MoF5 adsorbed on Zn-precovered Mo(110) with 14.3 Zn atoms per nm² (1.12 nm² surface supercell) was studied in optB88-vdW//rev-vdW-DF2 (remark: the same calculation in rev-vdW-DF2 missed its lab check on clean surfaces; an adsorbed state may be short-lived; it may split as it lands), where its change in adsorption energy from the clean surface (positive if weaker) equals 2.67 eV.
RhCp(CO)2 adsorbed on Rh(211) precovered with 7.9 NH per nm² (1.78 nm² surface supercell) was studied in optB88-vdW//rev-vdW-DF2 (remark: the same calculation in rev-vdW-DF2 missed its lab check on clean surfaces; an adsorbate's ring lies on the surface, and has nearly left its metal; a bond is so stretched that an adsorbate may be little more than its pieces; it may split as it lands), where its change in adsorption energy from the clean surface (positive if weaker) equals 1.79 eV.